Calculated properties

(2×1)-reconstructed Si<sub>0.5</sub>Ge<sub>0.5</sub>(100) surface with one H bonded to each dimer atom and 0.8 HF per nm² added afterward, recoil ejection of GeH2 from the surface, kick along the outward normal to the group GeH2 as a whole, which has 1 Ge-Si and 1 Ge-Ge bonds to the surface and whose Ge lies 1.38 Å below the highest atom, 1.22 nm² cell at 0 K, one trajectory after a recoil of 5.391 eV | r²SCAN molecular dynamics | magnetization integrated over the atomic spheres of the GeH<sub>2</sub> at 14.8 fs: 0.00 μ_B | magnetization integrated over the atomic spheres of the GeH<sub>2</sub> at 29.8 fs: 0.00 μ_B | magnetization integrated over the atomic spheres of the GeH<sub>2</sub> at 50.8 fs: 0.00 μ_B | magnetization integrated over the atomic spheres of the GeH<sub>2</sub> at 85.3 fs: 0.00 μ_B | magnetization integrated over the atomic spheres of the GeH<sub>2</sub> at 154.3 fs: 0.00 μ_B | magnetization integrated over the atomic spheres of the GeH<sub>2</sub> at 289.3 fs: 0.00 μ_B